First-principles data

[RPBE//rev-vdW-DF2] adsorbed MoO2Cl2 on Si-terminated tetragonal MoSi2(112) (remark: the same calculation in rev-vdW-DF2 missed its lab check on binding energies; some starts fell apart, so it may be short-lived): ΔG_ads (harmonic approximation, 200 °C, 10 Pa) = 0.03 eV, ΔG_ads (harmonic approximation, 300 °C, 10 Pa) = 0.32 eV, ΔG_ads (harmonic approximation, 400 °C, 10 Pa) = 0.60 eV
[r2SCAN meta-GGA] wurtzite GaN with Mg on 12.5% of the cation sites and Zr on 12.5% of the cation sites, stress-free, one quasi-random Ga36Mg6Zr6N48 cell (remark: not checked against measurements): clamped static relative permittivity perpendicular to the c axis = 10.47, εzz (static, z ∥ c) at constant strain = 13.20
[HSE06 (partly with r2SCAN force constants) + T-matrix and Boltzmann transport] beta-Si3N4 (P63/m), Mg on Si's site, neutral, 2 unpaired electrons, 1e20 defects/cm³, averaged over directions (remark: the same calculation in r2SCAN missed its lab check; leaves out scattering by the defect's spin or reorientation; this method makes the pure crystal's conductivity far too high; the force constants are rough): excess thermal resistivity at 300 K = 9.0 m K/kW
[DD-r2SCAN] zinc-blende Si0.5Ge0.5, tungsten replacing silicon (W_Si), ordered compound, not a random alloy, M_tot(q = 0) = 2 μB, M_tot(q = -1) = 1 μB (remark: the same atoms are lower as another defect; the spin is unsure; such values missed their lab check): Franck-Condon photoionization energy for electron release from charge -1 = 0.08 eV, vertical emission energy for radiative capture of a hole by the defect in charge state -1 = 1.02 eV
[r2SCAN with semicore states] amorphous ternary oxide containing indium and zinc in a mole ratio of 1 to 3, Zn atom (bonded to 4 O at 1.92 to 2.05 Å) (the higher in coupling of 2 such), defect-free, melt-quenched sample 2 (remark: such values missed their lab check; a learned potential made the glass): electric quadrupole interaction constant C_Q(⁶⁷Zn) = 20.9 MHz
[r2SCAN ΔSCF] amorphous phase of In-Ga-Zn-O with 1:3:6 cation stoichiometry, pristine (remark: such values missed their lab check; a learned potential made the glass): change in the mean binding-energy difference O 1s less In 3d (relative to crystalline In2O3, highest of 4 quenched samples) = 0.39 eV, 1σ spread of the change in the mean binding energy difference (O 1s − In 3d) across 4 quenched samples = 0.13 eV, change in the mean binding-energy difference O 1s less Zn 2p (relative to crystalline ZnO, mean over 4 quenched samples) = -0.24 eV, change in the mean binding-energy difference O 1s less Zn 2p (relative to crystalline ZnO, lowest of 4 quenched samples) = -0.25 eV, change in the mean binding-energy difference O 1s less Zn 2p (relative to crystalline ZnO, highest of 4 quenched samples) = -0.22 eV, 1σ spread of the change in the mean binding energy difference (O 1s − Zn 2p) across 4 quenched samples = 0.01 eV
[ωB97M-V//ωB97X-D3(BJ)] e + ICN → I + CN+ + 2e (dissociative ionization, gas phase), parent molecule: cyanogen iodide: 0 K thermochemical limit for the reaction = 17.32 eV
[DFT (PBEsol)] Ruddlesden-Popper Sr4Ti3O10 with 4 Ca for Sr in 2 formula units, lowest arrangement found, stress-free, space group Aea2, the ideal Ruddlesden-Popper cell's axes a ≤ b (remark: not checked against measurements; the Ruddlesden-Popper cell can't hold tilts that may lower it; the cell is polar, so this may be a frozen ferroelectric's response; includes local shifts around the defects): ionic polarization P_ion (nominal charges) = 13.6 μC/cm2
[DFT (PBEsol)] Ce-doped polar orthorhombic (Pca2_1) ZrO2 with Ce on 12.5% of cation sites, the dopants filling adjacent cation planes normal to the polar phase's c axis in turn, homogeneous switching via polar/spacer layer exchange, stress-free Zr28Ce4O64 cell (remark: the same calculation in r2SCAN+rVV10 missed its lab check; real films switch at far lower fields): intrinsic coercive field from the maximum slope of the switching path, forward = 4.8 MV/cm, intrinsic Ec from the steepest slope of the path (backward) = 4.7 MV/cm
[r2SCAN ΔSCF on r2SCAN+rVV10 geometries] Al2O3 (amorphous, 7.2 surface F per nm²), Cl atom (bonded to Ta; Cl-Ta 2.26 Å; one of 2 alike) of intact adsorbed TaCl5, surface concentration Γ = 0.90 nm⁻² (remark: its lab check passed, but had no case like this; one small patch, and a learned potential made the glass; the surface is metastable, as it has a lower form; a bond of the surface opens): Cl 2p3/2 XPS peak position on a binding-energy scale zeroed at the adsorbate-free surface's vacuum level and calibrated with one measured line = 205.62 eV
[binary-encounter-Bethe (BEB) theory on Hartree-Fock orbitals with an ωB97M-V threshold] gaseous Hf(MeCp)2, name: bis(methylcyclopentadienyl)hafnium (remark: not checked against measurements; Hartree-Fock's electronic state may differ from DFT's; a ground state's spin is unsure): rate coefficient for ionization by electron impact (Maxwell–Boltzmann distribution, k_BT_e = 2 eV) = 4.3e-15 m³/s, rate coefficient for ionization by electron impact (Maxwell–Boltzmann distribution, k_BT_e = 3 eV) = 1.8e-14 m³/s, rate coefficient for ionization by electron impact (Maxwell–Boltzmann distribution, k_BT_e = 5 eV) = 7e-14 m³/s, rate coefficient for ionization by electron impact (Maxwell–Boltzmann distribution, k_BT_e = 10 eV) = 2.7e-13 m³/s
[r2SCAN+rVV10 on rescaled rev-vdW-DF2 geometries] Ag_Rh defect 2.2 Å below the Rh(111) surface (remark: the same calculation in rev-vdW-DF2 missed its lab check on pure metals; the slab may have a lower magnetic state): ΔE_sub (Ag from Ag(s), Rh to Rh(s)) = 1.14 eV, energy of the impurity at this site relative to the same kind of site 4.3 Å deep (negative means more stable here) = -0.10 eV
[r2SCAN+rVV10] PCl3 adsorbed on fluorinated monoclinic HfO2(-111), with 18.3 F per nm², coverage 0.76 per nm², intact (remark: not checked against measurements; the surface is metastable, as it has a lower form): adsorption energy E_ads (negative = exothermic) = -0.56 eV
[binary-encounter-Bethe (BEB) theory on Hartree-Fock orbitals with an ωB97M-V threshold] gaseous Ti(OMe)3(SMe), name: (methanethiolato)trimethoxotitanium (remark: not checked against measurements; Hartree-Fock's electronic state may differ from DFT's): σ_ion (total, electron impact, 10 eV) = 0.438 Å², σ_ion (total, electron impact, 12 eV) = 1.13 Å², σ_ion (total, electron impact, 15 eV) = 3.13 Å², σ_ion (total, electron impact, 20 eV) = 7.46 Å², σ_ion (total, electron impact, 30 eV) = 14.5 Å², σ_ion (total, electron impact, 50 eV) = 20.6 Å²
[rev-vdW-DF2] Al(iPr-amd)(CH3)2 adsorbed on Al/Ni-terminated NiAl(110), iPr-amd: N,N'-diisopropylacetamidinate (remark: this method missed its lab check on binding energies): ΔG_ads (harmonic approximation, 200 °C, 10 Pa) = 0.61 eV, ΔG_ads (harmonic approximation, 300 °C, 10 Pa) = 0.90 eV, ΔG_ads (harmonic approximation, 400 °C, 10 Pa) = 1.18 eV
[r2SCAN meta-GGA] amorphous InGaZnO4 quenched at 3 K/ps, O atom (bonded to 3 In; 2.80 Å from the defect) at an O vacancy holding two H (charge 0; as two H on metals; the missing O was bonded to 2 In and 1 Ga; nearest metals Ga at 1.9 Å, In at 2.0 Å, In at 2.5 Å, Zn at 3.1 Å and Ga at 3.4 Å) (remark: such values missed their lab check; a learned potential made the glass): ¹⁷O C_Q = 3.65 MHz, quadrupole asymmetry parameter η = 0.49
[rev-vdW-DF2//r2SCAN+rVV10] bare Cu(111), reaction PhCOOH → C7H5O2* + H* (by C-H scission; PhCOOH = benzoic acid), 0.88 nm² cell (remark: not checked against measurements): final-state energy with products adsorbed, relative to reactants at infinite separation = 0.43 eV
[r2SCAN+rVV10//rev-vdW-DF2] the reaction AlCpI2* → AlI2* + (Cp)* on Al-terminated γ-TiAl(110) (remark: this method puts whole depositions too far uphill; the slab's lower magnetic state isn't used): reaction energy with each species adsorbed separately = -0.28 eV
[HSE06 on r2SCAN geometries] amorphous In-Ga-Zn oxide (In:Ga:Zn = 3:1:1), In atom (bonded to 4 O; to 5 O without the defect; 3.46 Å from the defect) at interstitial H (charge -1; as a hydroxyl; nearest metals In at 2.7 Å, In at 2.7 Å, In at 3.0 Å, In at 3.3 Å and In at 3.5 Å) (remark: such values missed their lab check, which had only other elements; a learned potential made the glass; it may ionize in a larger cell; metals trap two of the electrons, and in HSE06 such forms are almost never as stable as charge +1): quadrupole coupling constant C_Q of ¹¹⁵In = -236 MHz
[r2SCAN+rVV10] adsorbate-free Mo (110) facet, surface Mo atom (bonded to 10 Mo, and to 2 N and Mo of the adsorbate; 0.2 Å above the adsorbate-free surface's top heavy atom) beside reacted Mo(NtBu)2(NMe2)2 (split into C10H24MoN3 (on Mo) and C2H6N (on Mo)), surface concentration Γ = 0.65 nm⁻² (remark: other products may be lower): Mo-Mo bond length (min) = 2.72 Å, longest Mo–Mo bond length = 3.26 Å, minimum substrate–adsorbate bond length d(Mo–N) = 2.40 Å, max. Mo-N bond length (substrate-adsorbate) = 2.45 Å, d(Mo_surf–Mo_ads) = 2.70 Å
[transition-state theory on rev-vdW-DF2//r2SCAN+rVV10] methylated amorphous SiO2 (a model of SiOCH), with 2.8 Si-CH3 and 1.4 OH per nm², (1-ethyl-1,4-cyclohexadiene)(ethylbenzene)ruthenium adsorbed on a full inhibitor layer of acetic acid (bound by AcOH + OH* → C2H3O2* + H2O; 0.7 per nm²), 1.45 nm² cell (remark: not checked against measurements; crowded by its periodic images; one patch of a glass that a learned potential made; the slab may have a lower form; with estimated vibrations): base-10 logarithm of the rate constant for desorption of the intact molecule in s⁻¹ at 150 °C = 11.7
[rev-vdW-DF2//r2SCAN+rVV10] amorphous MoO3 with 4.1 OH/nm² (model of the native oxide on Mo), reaction O-H* + Ru(EtCp)(NC4H4) → O-Ru(NC4H4)* + EtCpH (Ru(EtCp)(NC4H4) = (ethylcyclopentadienyl)(pyrrolyl)ruthenium), supercell area of 1.46 nm² (remark: not checked against measurements; one patch of a glass that a learned potential made): final-state energy with products adsorbed, relative to reactants at infinite separation = -0.13 eV, reaction energy to the fully separated products, referenced to the separated reactants = 0.82 eV, desorption energy E_des of the gas-phase product = 0.95 eV
[PBEsol on HSE06 geometries] bixbyite indium(III) oxide, magnesium replacing indium (Mg_In), charge +1, spin 1, on the In site with 6 O at a mean 2.19 Å, about C1 symmetry, nucleus: In with 5 O at 2.08 to 2.20 Å, 2.53 Å from the atom with the most spin (remark: a lower, rearranged state exists; the isotropic part lacks core polarization): Fermi contact hyperfine parameter a of ¹¹⁵In = -78.7 MHz, ¹¹⁵In anisotropic HF coupling A_aniso (A∥ = A_iso + 2A_aniso) = 1.03 MHz
[PBEsol ΔSCF on r2SCAN+rVV10 geometries] gaseous 1-ethylcyclopentadiene (EtCpH), C atom (bonded to H and 2 C; C-C 1.35 to 1.46 Å; the lower in binding energy of 2 such), isolated gas-phase molecule: C 1s core ionization energy (vacuum-level reference, calibrated using one measured peak) = 289.92 eV, C 1s binding energy shift relative to C bonded to 4 H in gas-phase CH4 = -0.92 eV